Calculated properties

| Crystal | Symmetry | System | Functional | Remark | Mean electron mass [electron masses] | measured |
|---|---|---|---|---|---|---|
| 4H-germanium carbide | - | biaxially strained by +2% in the (0001) plane, cell otherwise fixed | PBEsol | - | 0.37 | - |
| trigonal Pb6SeTe5 | P-3m1, #164 | uniaxially strained by -2% along [11-20] | PBEsol | - | 0.12 | - |
| Ge3Si7 | Cm | +2.4% uniaxial strain along [100], other dimensions held | GFN1-xTB (tight binding) | - | 0.33 | - |
| AlBN2 | P3m1 | +1% biaxial strain in the (0001) plane | LDA | - | 0.50 | - |
| monoclinic PbSnCa4O8 | P2/m, #10 | ε_biax = -1% in the (100) plane | r2SCAN | - | 0.45 | - |
| orthorhombic GaIn4P5 | Imm2, #44 | -3.6% axial strain along [001] at fixed cross-section | PBEsol | - | 0.07 | - |
| PbSnI6 | - | sheet, +4.8% biaxial strain in its plane | PBEsol | doubtful | 3.04 | - |
| tetragonal Ti2CaSrO6 | P4/mmm, #123 | - | revPBE | - | 0.57 | - |
| tetragonal TiBa6SiO10 | I-42m, #121 | - | PBEsol | - | 1.68 | - |
| h-boron nitride | P63/mmc, #194 | uniaxially strained by -3% along [11-20] | r2SCAN | - | 0.55 | - |
| Rb2Te | P63/mmc | at 1.5 GPa | PBE | - | 0.24 | - |
| rhombohedral Zn4Mg3O7 | R3m, #160 | - | PBE | - | 0.25 | - |
| tetragonal ScAsO4 (scandium orthoarsenate) | I-4, #82 | - | PBEsol | doubtful | 1.11 | - |
| rutile (titanium(IV) oxide) | - | ε_biax = -2% in the (001) plane | r2SCAN | - | 0.88 | unstrained TiO2 (anatase, I41/amd): electron mass = 1 m_e (smallest effective mass, slightly oxygen-deficient) |
| monoclinic W2CdZnO8 | P2, #3 | uniaxially strained by +0.8% along [100] | r2SCAN | - | 1.96 | - |
| Pb4SSeTe2 | R3m | +2% biaxial strain in the (0001) plane | mBJ | - | 0.18 | - |
| monoclinic Be3Cd5Te8 | Cm, #8 | - | PBE | - | 0.11 | - |
| trigonal PtCs2C2 | P-3m1, #164 | - | PBE | doubtful | 0.35 | - |
| monoclinic Si2GeN4 | P21/m, #11 | biaxially strained by +2.4% in the (100) plane, cell otherwise fixed | PBEsol | - | 0.40 | - |
| tetragonal strontium zirconium oxide | - | - | BLYP | - | 0.70 | - |
| trigonal Zn2SSe | P3m1, #156 | - | PBE | - | 0.14 | - |
| orthorhombic Ti2ZrHfO8 | Pmmm, #47 | biaxially strained by +2% in the (001) plane, cell otherwise fixed | r2SCAN | doubtful | 1.10 | - |
| TaNbO5 | Pmn21 | - | LDA | - | 0.49 | - |
| rhombohedral YbNaTe2 | R-3m, #166 | - | mBJ+SOC | - | 0.47 | - |
| orthorhombic Al2Ga2SbAs3 | Fmm2, #42 | under +3.6% shear between [001] and [010] | WC | - | 0.13 | - |
| tetragonal WHfO5 | I4mm, #107 | at a pressure of 6 GPa | PBEsol | - | 0.42 | - |
| monoclinic Ga3In2AlN6 | Cm, #8 | +1.5% axial strain along [100] at fixed cross-section | WC | - | 0.11 | - |
| Ga2Al2AsSb3 | R3m | -0.75% uniaxial strain along [0001] | r2SCAN | - | 0.15 | - |
| Bi2Te2Se | - | two-dimensional crystal, +3% equibiaxial in-plane strain | PBE+D3(BJ) | - | 0.09 | - |
| rhombohedral Ta2LiKO6 | R3, #146 | ε_biax = +2.4% in the (0001) plane | GLLB-SC | - | 0.84 | - |
| hexagonal Li3Bi (trilithium bismuthide) | P63/mmc, #194 | uniaxially strained by -1.6% along [0001] | PBE | - | 0.28 | - |
| monoclinic CsSrCl3 (cesium strontium chloride) | Cm, #8 | uniaxially strained by -0.75% along [100] | optB88-vdW | doubtful | 0.40 | - |